Calculated properties

According to HSE06 hybrid DFT, ZrO2 (C2/m) has a calculated band gap of 6.03 eV. Experiment gives ZrO2 (phase not stated) a band gap of 5.83 eV.
According to HSE06 hybrid DFT, Co3AuO6 (#12) has a calculated band gap of 2.15 eV.
According to HSE06 hybrid DFT, Cu2P2O7 (#2) has a calculated band gap of 4.01 eV.
According to r2SCAN meta-GGA, Co2In2Si3 (#129) has a calculated band gap of 0.00 eV.